PbMn4O8 (C2/m)
functional: r²SCAN+U
ΔH_f: -1.8 eV per atom